Simulation summary

DyPtGe2 in Immm by r2SCAN meta-GGA → reflectance (450 nm) 47 %, reflectance (550 nm) 47 %, reflectance (633 nm) 50 %, reflectance (650 nm) 50 %